Calculated properties

When NaC in #71 is calculated with PET-OMat-S (machine-learned potential), the energy difference ΔE with respect to the I41/acd phase is -1.210 meV/atom.